{"formula": "methyl-terminated amorphous SiO2 with residual OH (2.8 Si-CH3 and 1.4 OH per nm²), a model of SiOCH", "case": "H2O adsorbed on a full inhibitor layer of acetic acid (bound by AcOH + OH* → C2H3O2* + H2O; 0.7 per nm²), 1.45 nm² supercell", "xc": "r2SCAN+rVV10", "remark": "this method missed its lab check on layers' densities and losses; one patch of a glass that a learned potential made; the slab may have a lower form", "molecular adsorption energy (negative if bound) [eV]": -0.52}
{"formula": "amorphous HfO2 with 6.7 OH per nm²", "case": "HfCl4 adsorbed on a full inhibitor layer of hexanethiol (bound by HexSH + OH* → C6H13S* + H2O; 4.2 per nm²), 1.19 nm² cell", "xc": "optB88-vdW//r2SCAN+rVV10", "remark": "not checked against measurements; includes a rearrangement of the surface; one patch of a glass that a learned potential made; the adsorbed precursor has a lower state, perhaps behind a barrier", "molecular adsorption energy (negative if bound) [eV]": -0.65}